Simulation summary

* Hf7C3 [R-3m], Zr substituting for Hf (site 4 of 4), 1 in 28: PBEsol substitution energy 0.05 eV
* Sc7In [Fm-3m], Hf substituting for Sc (next to 2 In and 10 Sc), 1 in 28: PBEsol substitution energy 0.18 eV
* trigonal Sr3HfFe2O9 [P-3m1], Mn replacing Fe (Mn_Fe), on 1 of 6 sublattice sites: PBEsol (remark: doubtful) substitution energy -1.43 eV
* monoclinic In3Ga2AlAs6 [P2], Mg replacing In (Mg_In) (site 2 of 2), on 1 of 6 sublattice sites: optB88-vdW (remark: doubtful: it includes the strain energy of another functional's geometry) substitution energy -0.18 eV
* monoclinic Ca6Al2O [C2/m], N replacing O (N_O), on 1 of 4 sublattice sites: r2SCAN substitution energy 3.38 eV
* pyrochlore Y2V2O7, In replacing vanadium (In_V), on 1 of 8 sublattice sites: r2SCAN substitution energy 3.01 eV
* Y2IrPd3Ga4 [P-4m2], Ag substituting for Ir, 1 in 4: PBEsol substitution energy 0.85 eV
* orthorhombic copper selenophosphate [Pmn21], Cd replacing Cu (Cd_Cu) (site 1 of 2), on 1 of 12 sublattice sites: PBEsol substitution energy 0.09 eV
* SrCa2Mg9 [R-3m], Y substituting for Ca, 1 in 8: PET-OMat-S (machine-learned potential) substitution energy 0.11 eV
* tetragonal Ga5Al3As8 [P-4m2], Si replacing As (Si_As) (next to 1 Al and 3 Ga), on 1 of 32 sublattice sites: LDA (remark: doubtful: it includes the strain energy of another functional's geometry) substitution energy 1.53 eV
* monoclinic Ge5Si7 [Pm], Sb replacing Ge (Sb_Ge) (site 1 of 5), on 1 of 10 sublattice sites: PBEsol substitution energy 0.95 eV
* cubic Ti3Zn2O [P4132], Ga replacing Zn (Ga_Zn), on 1 of 8 sublattice sites: LDA (remark: doubtful: it includes the strain energy of another functional's geometry) substitution energy -0.70 eV
* tetragonal BaPtSnGe2 [I4mm], Ag replacing Pt (Ag_Pt), on 1 of 5 sublattice sites: vdW-DF3-opt2 (remark: doubtful: it includes the strain energy of another functional's geometry) substitution energy 1.32 eV
* V2Ru3Zn [P4/mmm], Cu substituting for Ru (next to 6 Ru and 8 V), 1 in 12: optPBE-vdW (remark: doubtful: it includes the strain energy of another functional's geometry) substitution energy 0.61 eV
* trigonal HfSn2PtSe8 [P3m1], Ga replacing Sn (Ga_Sn) (site 1 of 2), on 1 of 6 sublattice sites: rev-vdW-DF2 substitution energy 0.33 eV
* Sb4O5Cl2 [P21/c], F substituting for Cl, 1 in 8: PBEsol substitution energy -1.50 eV